- manganese palladium sulfide Mn3PdS6 (space group R-3): r2SCAN Mn 3d orbital occupancy per atom 5.3, E_F-referenced center of mass of the occupied Mn 3d partial DOS -3.77 eV, Pd 4d orbital occupancy per atom 8.9, E_F-referenced center of mass of the occupied Pd 4d partial DOS -3.16 eV, S 3p orbital occupancy per atom 4.6, E_F-referenced center of mass of the occupied S 3p partial DOS -3.84 eV
- cesium gold tin sulfide CsAuSnS3 (space group C2/m): r2SCAN+rVV10 Sn 5p orbital occupancy per atom 2.0, S 3p orbital occupancy per atom 4.7, occupied S 3p band centre relative to the VBM -2.28 eV
- Cl2FeO2Sn2 (space group C2/m): r2SCAN+U+rVV10 Fe 3d orbital occupancy per atom 6.2, occupied Fe 3d band centre relative to the VBM -3.35 eV, Sn 5s orbital occupancy per atom 1.7, occupied Sn 5s band centre relative to the VBM -4.39 eV, Sn 5p orbital occupancy per atom 1.1, occupied Sn 5p band centre relative to the VBM -3.27 eV
- Ca-Au compound CaAu7 (space group Fm-3m): r2SCAN Au 5d orbital occupancy per atom 9.8, E_F-referenced center of mass of the occupied Au 5d partial DOS -4.43 eV
- Co3O16P4Ti (space group Pm): r2SCAN+U O 2p orbital occupancy per atom 5.0, occupied O 2p band centre relative to the VBM -3.82 eV
- C14H12BBrN2O2 (space group C2/m): r2SCAN+rVV10 O 2p orbital occupancy per atom 4.9, occupied O 2p band centre relative to the VBM -3.39 eV, N 2p orbital occupancy per atom 3.6, occupied N 2p band centre relative to the VBM -3.70 eV, Br 4p orbital occupancy per atom 5.0, occupied Br 4p band centre relative to the VBM -2.03 eV
- ClErS (space group Pmmn): r2SCAN+rVV10 Er 5d orbital occupancy per atom 1.7, S 3p orbital occupancy per atom 4.7, occupied S 3p band centre relative to the VBM -1.49 eV, Cl 3p orbital occupancy per atom 5.4, occupied Cl 3p band centre relative to the VBM -2.56 eV
- TiSb2 (titanium diantimonide) (space group C2/m): r2SCAN Ti 3d orbital occupancy per atom 3.0, E_F-referenced center of mass of the occupied Ti 3d partial DOS -1.33 eV, Sb 5s orbital occupancy per atom 1.7, E_F-referenced center of mass of the occupied Sb 5s partial DOS -9.10 eV, Sb 5p orbital occupancy per atom 3.4, E_F-referenced center of mass of the occupied Sb 5p partial DOS -2.81 eV
- rubidium potassium mercury chloride RbKHgCl4 (space group P2_1/m): r2SCAN+rVV10 Rb 4p orbital occupancy per atom 6.0, occupied Rb 4p band centre relative to the VBM -8.82 eV, K 3p orbital occupancy per atom 6.0, occupied K 3p band centre relative to the VBM -11.56 eV, Hg 5d orbital occupancy per atom 10, occupied Hg 5d band centre relative to the VBM -5.28 eV
- FrY5S8 (space group C2/m): r2SCAN+rVV10 Y 4d orbital occupancy per atom 1.7, S 3p orbital occupancy per atom 4.8, occupied S 3p band centre relative to the VBM -1.48 eV
- Ga3O7P (space group R3m): r2SCAN Ga 4s orbital occupancy per atom 0.5, occupied Ga 4s band centre relative to the VBM -5.77 eV, Ga 4p orbital occupancy per atom 0.7, occupied Ga 4p band centre relative to the VBM -3.63 eV, P 3p orbital occupancy per atom 1.0, occupied P 3p band centre relative to the VBM -5.12 eV
- Mn-Pd-Au-In compound MnPdAuIn (space group F-43m): r2SCAN Mn 3d orbital occupancy per atom 5.4, E_F-referenced center of mass of the occupied Mn 3d partial DOS -3.53 eV, Pd 4d orbital occupancy per atom 9.4, E_F-referenced center of mass of the occupied Pd 4d partial DOS -3.11 eV, Au 5d orbital occupancy per atom 9.6, E_F-referenced center of mass of the occupied Au 5d partial DOS -5.33 eV
- tin silicide SnSi23 (space group Pm-3n): r2SCAN Sn 5s orbital occupancy per atom 1.8, E_F-referenced center of mass of the occupied Sn 5s partial DOS -6.24 eV, Sn 5p orbital occupancy per atom 1.9, E_F-referenced center of mass of the occupied Sn 5p partial DOS -3.66 eV, Si 3p orbital occupancy per atom 2.8, E_F-referenced center of mass of the occupied Si 3p partial DOS -3.94 eV
- Cs2RbSb2Br9 (space group P-3m1): r2SCAN+rVV10 Cs 5p orbital occupancy per atom 6.0, occupied Cs 5p band centre relative to the VBM -7.78 eV, Rb 4p orbital occupancy per atom 6.0, occupied Rb 4p band centre relative to the VBM -10.74 eV, Sb 5s orbital occupancy per atom 1.9, occupied Sb 5s band centre relative to the VBM -7.97 eV
- C16H17ClN2O4 (space group P-1): r2SCAN+rVV10 N 2p orbital occupancy per atom 3.1, occupied N 2p band centre relative to the VBM -4.84 eV, Cl 3p orbital occupancy per atom 5.1, occupied Cl 3p band centre relative to the VBM -3.18 eV
- Pb2Rb2STe2 (space group C2/m): r2SCAN+rVV10 Rb 4p orbital occupancy per atom 6.0, occupied Rb 4p band centre relative to the VBM -11.57 eV, Pb 6s orbital occupancy per atom 1.9, occupied Pb 6s band centre relative to the VBM -7.74 eV, Pb 6p orbital occupancy per atom 1.8, Te 5s orbital occupancy per atom 1.8
- La-Rh-Sn compound La6RhSn2 (space group P-62m): r2SCAN La 5d orbital occupancy per atom 2.2, E_F-referenced center of mass of the occupied La 5d partial DOS -1.44 eV, La 4f orbital occupancy per atom 0.1, E_F-referenced center of mass of the occupied La 4f partial DOS -1.19 eV, Rh 4d orbital occupancy per atom 8.3, E_F-referenced center of mass of the occupied Rh 4d partial DOS -2.51 eV
- BrFHLa (space group R-3m): r2SCAN+rVV10 La 5d orbital occupancy per atom 1.4, occupied La 5d band centre relative to the VBM -2.13 eV, La 4f orbital occupancy per atom 0.2, occupied La 4f band centre relative to the VBM -1.58 eV, H 1s orbital occupancy per atom 1.1, occupied H 1s band centre relative to the VBM -1.02 eV
- CrP3O9 (chromium metaphosphate) (space group C2/c): r2SCAN+U Cr 3d orbital occupancy per atom 4.0, occupied Cr 3d band centre relative to the VBM -2.10 eV, P 3p orbital occupancy per atom 1.0, occupied P 3p band centre relative to the VBM -6.39 eV, O 2p orbital occupancy per atom 4.9, occupied O 2p band centre relative to the VBM -3.76 eV
- C2H6MgO6 (space group Pbca): r2SCAN+rVV10 H 1s orbital occupancy per atom 0.5, occupied H 1s band centre relative to the VBM -5.81 eV, C 2p orbital occupancy per atom 1.9, occupied C 2p band centre relative to the VBM -5.47 eV, O 2p orbital occupancy per atom 4.9, occupied O 2p band centre relative to the VBM -2.94 eV
- Li3Zn2SbO6 (space group C2/m): r2SCAN Zn 3d orbital occupancy per atom 9.9, occupied Zn 3d band centre relative to the VBM -4.33 eV, Sb 5s orbital occupancy per atom 0.7, occupied Sb 5s band centre relative to the VBM -7.87 eV, Sb 5p orbital occupancy per atom 1.1, occupied Sb 5p band centre relative to the VBM -4.72 eV
- strontium scandium arsenide Sr3ScAs3 (space group Cmce): r2SCAN+rVV10 Sc 3d orbital occupancy per atom 1.8, As 4s orbital occupancy per atom 1.7, occupied As 4s band centre relative to the VBM -9.21 eV, As 4p orbital occupancy per atom 4.7, occupied As 4p band centre relative to the VBM -1.13 eV
- H2Te (tellane) (space group P2_1/m): r2SCAN+rVV10 H 1s orbital occupancy per atom 1.0, E_F-referenced center of mass of the occupied H 1s partial DOS -5.97 eV, Te 5s orbital occupancy per atom 1.9, E_F-referenced center of mass of the occupied Te 5s partial DOS -11.30 eV, Te 5p orbital occupancy per atom 4.0, E_F-referenced center of mass of the occupied Te 5p partial DOS -2.90 eV
- iridium silicide Ir4Si5 (space group P2_1/m): r2SCAN Ir 5d orbital occupancy per atom 8.1, E_F-referenced center of mass of the occupied Ir 5d partial DOS -3.78 eV, Si 3p orbital occupancy per atom 2.7, E_F-referenced center of mass of the occupied Si 3p partial DOS -4.98 eV
- scandium tantalum indium carbide Sc4Ta2In3C3 (space group C2/c): r2SCAN In 5p orbital occupancy per atom 2.3, E_F-referenced center of mass of the occupied In 5p partial DOS -2.46 eV, C 2p orbital occupancy per atom 3.4, E_F-referenced center of mass of the occupied C 2p partial DOS -3.27 eV
- La-Pd compound La5Pd (space group Cmmm): r2SCAN La 5d orbital occupancy per atom 2.2, E_F-referenced center of mass of the occupied La 5d partial DOS -1.02 eV, La 4f orbital occupancy per atom 0.1, E_F-referenced center of mass of the occupied La 4f partial DOS -0.90 eV, Pd 4d orbital occupancy per atom 9.2, E_F-referenced center of mass of the occupied Pd 4d partial DOS -3.34 eV
- Mg-Pd-Ga compound Mg17PdGa11 (space group Cm): r2SCAN Pd 4d orbital occupancy per atom 9.5, E_F-referenced center of mass of the occupied Pd 4d partial DOS -3.55 eV, Ga 4s orbital occupancy per atom 1.4, E_F-referenced center of mass of the occupied Ga 4s partial DOS -6.41 eV, Ga 4p orbital occupancy per atom 3.0, E_F-referenced center of mass of the occupied Ga 4p partial DOS -3.28 eV
- C24H12N2S2 (space group P-1): r2SCAN+rVV10 C 2p orbital occupancy per atom 2.7, occupied C 2p band centre relative to the VBM -4.92 eV, H 1s orbital occupancy per atom 0.7, occupied H 1s band centre relative to the VBM -5.97 eV, N 2p orbital occupancy per atom 3.5, occupied N 2p band centre relative to the VBM -3.87 eV
- Br2Ca3Cu2O4 (space group I4/mmm): r2SCAN+U+rVV10 Cu 3d orbital occupancy per atom 9.2, occupied Cu 3d band centre relative to the VBM -3.88 eV, O 2p orbital occupancy per atom 5.3, occupied O 2p band centre relative to the VBM -2.71 eV, Br 4p orbital occupancy per atom 5.7, occupied Br 4p band centre relative to the VBM -2.32 eV
- Mo-Ni-Ru compound MoNiRu2 (space group P4/mmm): r2SCAN Mo 4d orbital occupancy per atom 5.1, E_F-referenced center of mass of the occupied Mo 4d partial DOS -3.53 eV, Ni 3d orbital occupancy per atom 8.7, E_F-referenced center of mass of the occupied Ni 3d partial DOS -2.40 eV, Ru 4d orbital occupancy per atom 7.2, E_F-referenced center of mass of the occupied Ru 4d partial DOS -3.21 eV
- yttrium bismuth oxide YBiO4 (space group C2/c): r2SCAN Y 4d orbital occupancy per atom 1.1, occupied Y 4d band centre relative to the VBM -2.40 eV, Bi 6s orbital occupancy per atom 1.0, occupied Bi 6s band centre relative to the VBM -8.56 eV, Bi 6p orbital occupancy per atom 1.1, occupied Bi 6p band centre relative to the VBM -3.85 eV
- Ba-Pd-Ag compound BaPd3Ag2 (space group P6/mmm): r2SCAN Ba 5p orbital occupancy per atom 6.0, E_F-referenced center of mass of the occupied Ba 5p partial DOS -13.36 eV, Pd 4d orbital occupancy per atom 9.5, E_F-referenced center of mass of the occupied Pd 4d partial DOS -2.05 eV, Ag 4d orbital occupancy per atom 9.8, E_F-referenced center of mass of the occupied Ag 4d partial DOS -4.63 eV